tetragonal Cs3Pa2Se5F2 (space group I4/mmm, #139) was studied in r2SCAN+rVV10, where its states at the Fermi level equals 0.93 per eV per atom. La3YPt8 (space group R3m) was studied in r2SCAN meta-GGA, where its states at the Fermi level equals 0.28 per eV per atom. Within r2SCAN+rVV10, monoclinic NiNTe (space group P2_1/c, #14) is found to have a states at the Fermi level of 0.46 per eV per atom. Within r2SCAN meta-GGA, hexagonal Sc3PtAu2In3 (space group P-62m, #189) is found to have a states at the Fermi level of 0.39 per eV per atom. orthorhombic Ti5As3 (space group Pnma, #62) was studied in r2SCAN meta-GGA, where its states at the Fermi level equals 0.72 per eV per atom. VCo2Ga3 (space group P4/mmm) was studied in r2SCAN meta-GGA, where its states at the Fermi level equals 0.32 per eV per atom. monoclinic Ba8Ag2As (space group Cm, #8) was studied in r2SCAN meta-GGA, where its states at the Fermi level equals 0.69 per eV per atom. cubic Cs3Cd4F12 (space group Im-3m, #229) was studied in r2SCAN meta-GGA, where its states at the Fermi level equals 0.33 per eV per atom.